Simulation summary

Calculations on Ruddlesden–Popper Ba3Sn2O7 with DD-r2SCANH with spin-orbit coupling yield a minimum direct energy gap less the fundamental gap with the dielectric-dependent hybrid DD-r²SCANH of 0.26 eV.
Calculations on Ba6Ca7 (R-3m) with r2SCAN yield a volume of 56 Å^3/atom.
Calculations on a (110)-oriented Pd2AgGa surface (P4/mmm) with r2SCAN yield a γ_surf of 1.2 J m⁻².
With a search for hops corrected in HSE06 (with a learned potential, which alone relaxed some or all structures), we obtain for Sm2Sn2O7 (Fd-3m) (remark: here with no correction for the supercell's size) a HSE06 migration energy for three-dimensional vacancy-mediated O diffusion of 0.80 eV.
With the study of adsorption in HSE06 (starting from r2SCAN's structures), we obtain for the (101) surface of Pd4PbAs3 (Imm2) (remark: on one of two sides that nearly tie) a DFT-HSE06 adsorption energy of atomic hydrogen of -0.128 eV and a HSE06 adsorption energy difference E_ads(H) − E_ads(CO) of 0.43 eV.
Calculations on the (001) surface of Mg2HgCdS4 (P-4m2) with r2SCAN+rVV10 (remark: may be polar) yield a γ_surf of 1.7 J m⁻².
Calculations on Sr2CuCrO3S (P4/nmm) with HSE06 yield a calculated direct gap Eg^dir of 3.00 eV.
Calculations on Zr15TaO32 (P1) with PBE0 yield a density ρ of 6.11 g cm⁻³ and a formation energy with respect to competing phases of 14 meV/atom.
With r2SCAN, we obtain for Ti5MnCo6 (Immm) a density ρ of 6.85 g cm⁻³, a formation energy with respect to competing phases of -1 meV/atom, a cohesive energy (E_coh) of 4.99 eV per atom and a DOS(EF) of 0.40 per eV per atom.
With r2SCAN+rVV10, we obtain for Pr2PdBi4 (P-4m2) a bulk elastic modulus of 64 GPa.
With HSE06 with spin-orbit coupling, we obtain for Bi2GeS4 (R-3m) a calculated band gap of 0.7 eV.
With HSE06+D3, we obtain for stannite CuZn2GaSe4 (I-42m) a volume of 22 Å^3/atom.